Task: estimate the RPBE on r²SCAN geometries result for indium diffusing by the vacancy mechanism in hexagonal niobium diboride (P6/mmm) (replacing niobium, with a niobium-site vacancy as its partner) (remark: the same calculation in r2SCAN missed its lab check).
Answer: activation energy of diffusion at a fixed vacancy concentration 5.28 eV

Task: estimate the r²SCAN result for an O atom (bonded to 1 In, 1 Ga and 2 Zn; 3.71 Å from the defect) at interstitial H (charge -1; as a hydroxyl; nearest metals Ga at 2.2 Å, Zn at 2.3 Å, In at 2.4 Å, In at 3.0 Å and In at 3.0 Å) in amorphous In-Ga-Zn oxide (In:Ga:Zn = 2:1:1) (remark: not checked against measurements; a learned potential made the glass; it may ionize in a larger cell; metals trap two of the electrons, and in HSE06 such forms are almost never as stable as charge +1; without the cell's charged background, about 0.2 eV higher per unit of positive charge; with the core hole its sign may differ).
Answer: initial-state O 1s binding-energy shift (relative to its element's mean in the defect-free film) -0.15 eV and initial-state O 1s binding-energy shift (relative to the same atom without the defect) 0.13 eV

Task: estimate the r²SCAN+rVV10 result for a surface In atom (bonded to 3 P, and to O of the adsorbate; 0.2 Å below the adsorbate-free surface's top heavy atom) beside the adsorbed product of the step H2O → OH* + H* (H2O dissociates at a bond to H) on InP(110) (clean surface) (0.68 nm⁻² coverage) (remark: the product may have lower forms).
Answer: shortest bond length In-P 2.52 Å, longest bond length In-P 2.66 Å and bond length In-O (to the adsorbate) 2.01 Å

Task: estimate the HSE06 result for a substitutional antimony impurity at the nitrogen site (Sb<sub>N</sub>) in wurtzite aluminum nitride (charge +3, spin 3/2, about C3v symmetry, nucleus: N with 4 Al at 1.87 to 1.93 Å, 2.93 Å from the atom with the most spin, mean of 3 alike) (remark: the ground state is unsure).
Answer: principal ¹⁴N hyperfine value (smallest in size) 4.03 MHz, principal ¹⁴N hyperfine value (middle in size) 4.07 MHz, principal ¹⁴N hyperfine value (largest in size) 11.3 MHz and core-polarization part of the isotropic ¹⁴N hyperfine coupling -2.29 MHz

Q: What does r²SCAN give for a Zn atom (bonded to 4 O; 3.70 Å from the defect) at an O vacancy with one H 2.8 Å away (charge -1; as H on metal; the missing O was bonded to 3 Ga; the metals nearest to the vacant site are Ga at 1.5 Å, Ga at 1.6 Å, Ga at 2.5 Å, Zn at 3.3 Å and Zn at 3.7 Å) in non-crystalline Ga-Zn oxide of metal composition Ga:Zn = 1:2 (remark: not checked against measurements; a learned potential made the glass; metals trap two of the electrons, and in HSE06 such forms are almost never as stable as charge +1; without the cell's charged background, about 0.2 eV higher per unit of positive charge; with the core hole its sign may differ)?
A: The initial-state Zn 1s binding-energy shift (relative to its element's mean in the defect-free film) is -0.35 eV and the initial-state Zn 1s binding-energy shift (relative to the same atom without the defect) is -0.36 eV.

Q: What does r²SCAN+rVV10 give for the reaction O-VOCl2* + H → O-VOCl* + HCl (ligand's removal by a hydrogen atom; following O-H* + VOCl3 → O-VOCl2* + HCl; the grafted V is bonded to one O of the surface) on α-cristobalite SiO2(101) with 4.9 single silanols per nm² (1.63 nm² cell)?
A: The zero-point correction to the activation barrier (from the adsorbed state) is -0.01 eV, the zero-point correction to the transition-state energy (relative to the separated reactants) is 0.01 eV, the zero-point correction to the adsorption energy before reaction is 0.02 eV and the zero-point correction to the reaction energy (from the separated reactants to the separated products) is 0.14 eV.

Q: What does ωB97M-V/C-PCM//B3LYP-D4 give for the aqueous reaction S(O)2(OH)(OOH) + [SiH2(OH)(BH3)]⁻ → H2SO4 + [SiH2(OH)(OBH3)]⁻ (undissociated molecules at 1 mol/L in pure water, no explicit solvent) (remark: checked against only a few measurements)?
A: The Gibbs energy of reaction at 25 °C is -496.9 kJ/mol.

Task: estimate the RPBE on rescaled r²SCAN geometries result for a freestanding [0001]-oriented nanowire, 0.45 nm in diameter, of hexagonal Al<sub>3</sub>Ir intermetallic (P6<sub>3</sub>/mmc) (8 atoms per unit cell, composition Al<sub>6</sub>Ir<sub>2</sub>) (remark: not checked against measurements; partly reconstructed from the ideal cut; run without spin, though it may be magnetic).
Answer: excess energy over the bulk crystal (0 K) 1.327 eV/atom and excess energy per nominal surface area (0 K) 1.52 J/m²

Task: estimate the HISS + one-dimensional multiphonon theory with HSE06 coupling result for a pair made of a substitutional zinc impurity at the aluminum site and the hydrogen interstitial (Zn<sub>Al</sub>–H<sub>i</sub>) in alpha-alumina (R-3c) (net spin moment: 0 μB for charge 0, 1 μB for charge -1, metastable defect configuration for charge 0) (remark: one charge is never the lowest (negative U); one vibration describes it poorly; from an extrapolated curve; such values missed their lab check badly, and real capture can be far faster).
Answer: direct multiphonon capture cross-section at 300 K (electron capture at charge 0) 2.1e-18 cm²

Task: estimate the r²SCAN ΔSCF on r²SCAN+rVV10 geometries result for a surface Ga atom (bonded to 3 O, and to F of the adsorbate; 0.1 Å below the adsorbate-free surface's top heavy atom; one of 3 alike) beside intact adsorbed MoF6 on clean β-Ga<sub>2</sub>O<sub>3</sub>(010) surface (0.73 nm⁻² coverage) (remark: its lab check passed, but had no case like this; the surface is metastable, as it has a lower form; partly dissociated, with a bond stretched by over 18%; at best metastable, as a reacted form is lower; a bond of the surface opens).
Answer: core-level Ga 2p3/2 binding-energy shift (relative to the substrate's own line) -0.09 eV, initial-state part of the Ga 2p3/2 shift (relative to the substrate's own line) -0.27 eV and final-state (screening) part of the Ga 2p3/2 shift (relative to the substrate's own line) 0.18 eV

Q: What does HISS give for a substitutional zinc impurity at the silicon site (Zn<sub>Si</sub>) in 4H-silicon carbide (at the h site of Si, total magnetic moment 3 μ_B for q = +1 and 2 μ_B for q = 0) (remark: the spin is unsure; this method missed its lab check)?
A: The transition level above valence band (+1/0) is 0.41 eV and the transition level below conduction band (+1/0) is 3.27 eV.

Q: What does PBEsol give for cubic scandium trialuminide (Pm-3m) (L1₂, equal biaxial tensile strain within (110), zero stress normal to the plane) (remark: not checked against measurements; in r2SCAN an instability sets in before the peak)?
A: The ideal biaxial strength (first peak of the true stress) is 15.7 GPa and the engineering biaxial strain at the peak stress is 20 %.

Task: estimate the r²SCAN result for volume diffusion of Ge in fcc Ir (remark: this method missed its lab check).
Answer: migration barrier of the pair of substitutional Ge and a vacancy on Ir sites 2.17 eV

Q: What does LAK on r²SCAN geometries give for an O atom (bonded to 2 In and 1 Ga; 3.32 Å from the defect) at interstitial H (charge -1; as a hydroxyl; nearest metals Ga at 2.5 Å, Ga at 2.5 Å, Ga at 2.6 Å, Ga at 2.6 Å and Ga at 2.9 Å) in non-crystalline In-Ga oxide of metal composition In:Ga = 1:5 (remark: such values missed their lab check; a learned potential made the glass; metals trap two of the electrons, and in HSE06 such forms are almost never as stable as charge +1; includes a lasting rearrangement of the glass)?
A: The quadrupole coupling C_Q of ¹⁷O is 3.61 MHz.

Task: estimate the r²SCAN+rVV10 result for the reaction As-As + HF → As-F + H-As of one molecule with one As-As bond in As<sub>2</sub>Se<sub>3</sub> (amorphous) (at one 2.52 Å bond picked as typical, with the attacked As bonded to 2 Se and 1 As, and the leaving As to 2 Se and 1 As at angles of 93° and 106° to the bond, with the molecule beside it, before it reacts) (remark: a learned potential made the glass).
Answer: distance from the attacked As to the leaving As 2.52 Å, distance from the attacked As to the molecule's F 2.70 Å, distance from the molecule's F to the transferred H 0.98 Å and distance from the leaving As to the transferred H 3.25 Å

Q: What does rev-vdW-DF2 give for the reaction Ni(iPr-amd)2* → Ni(iPr-amd)* + iPr-amd* on Ni/Si-terminated NiSi(111) precovered with 1.3 N(CH3)2 per nm² (1.54 nm² cell, iPr-amd: N,N'-diisopropylacetamidinate) (remark: this method missed its lab check on clean surfaces' barriers; the surface itself rearranges; the layer rearranges into a higher form than its reference, and a lower one may exist; DFT didn't follow the whole path)?
A: The energy of the transition state relative to the gas-phase reactant is -2.34 eV.

Q: What does rev-vdW-DF2 give for N on Se's site beside N on Se's site across the layer in free-standing monolayer 2H-MoSe2 (remark: such values missed their lab check)?
A: The transition level above valence band (0/-1) is 1.30 eV, the transition level below conduction band (0/-1) is 0.19 eV, the transition level relative to the vacuum level (0/-1) is -4.23 eV, the transition level above valence band (-1/-2) is 1.43 eV, the transition level below conduction band (-1/-2) is 0.06 eV and the transition level relative to the vacuum level (-1/-2) is -4.10 eV.

Q: What does PBEsol on rescaled r²SCAN geometries give for an extra C atom in amorphous Ta50C25N25 (in one cell, at the highest saddle of the easiest endless path, with nearby atoms N 1.92, Ta 2.10, Ta 2.16, Ta 2.18, Ta 2.33 Å away, without zero-point energy) (remark: not checked against measurements; exchange with the host's own atoms wasn't searched, and may be easier; for H in metallic glasses such barriers are mostly above the measured ones; a learned potential made the glass)?
A: The activation energy of permeation (per atom, from diamond) is 2.79 eV.

Task: estimate the r²SCAN result for one Ar atom captured by the Al monovacancy in cubic platinum dialuminide (Fm-3m) (Ar coordinated by 4 Pt and 6 Al) (remark: rough, from a coarse k-mesh).
Answer: relaxation volume 13.8 Å³

Q: What does RPBE//rev-vdW-DF2 give for the reaction Mo((CH3)3CN)2(N(CH3)2)2* → Mo((CH3)3CN)(N(CH3)2)2* + (CH3)3CN* on Mo/Si-terminated tetragonal MoSi2(110)?
A: The energy of the transition state relative to the gas-phase reactant is 1.15 eV.

Task: estimate the PBEsol result for the band of the wag of GeH2 bonded to Ge (mixed with the wag of H bonded to Ge and Si; the higher in wavenumber of 2 such; one mode per cell) at the reacting site after the step Ge2H6(g) → Ge2H5* + H* (at the two atoms of one dimer (bare Ge and bare Ge)) on pristine Si(001)(2×1) (A<sub>cell</sub> = 2.4 nm²) (remark: the product may have lower forms).
Answer: harmonic wavenumber 703 cm-1

Task: estimate the HSE06-D3(BJ) on r²SCAN+rVV10 geometries result for one N atom on free-standing monolayer h-BN with a four-atom hole (one N and its three neighbours) whose 6 rim atoms are replaced by O (remark: r2SCAN+rVV10 missed the one such barrier measured; the atom probably desorbs more easily than it passes; changing places with one of the sheet's atoms may be far easier; partly strain, at r2SCAN+rVV10's lattice constant).
Answer: barrier to pass through the sheet from where it lands 0.55 eV

Q: What does ωB97M-V/SMD//B3LYP-D4 give for the first transition state in the aqueous cleavage of the Zr-O bond of Zr(OSiH3)2(OH)-OSiH3 (a cluster model of a silicate of Zr) by HCl (3 further explicit waters, etchant at 1 mol/L, its parts already together, a path on which the metal first binds the new group; at this point: Zr-Cl forms)?
A: The Zr-O Wiberg bond order (bond to the leaving group) is 0.77, the intrinsic atomic orbital charge on the central Zr is 1.71 e, the intrinsic atomic orbital charge on the leaving O is -0.95 e and the Zr-Cl Wiberg bond order (forming bond) is 0.18.

Q: What does transition-state theory on r²SCAN+rVV10 with PBEsol's prefactor give for a single Au adatom at a B step (with a triangular microfacet) of Zr(0001) (remark: this method missed its lab check on barriers; the slab's magnetism may be an artefact)?
A: The rate per path of descending the step by a hop (25 °C) is 2.9 s⁻¹, the rate per path of descending the step by a hop (100 °C) is 660 s⁻¹, the rate per path of descending the step by a hop (250 °C) is 330000 s⁻¹ and the rate per path of descending the step by a hop (400 °C) is 1e+07 s⁻¹.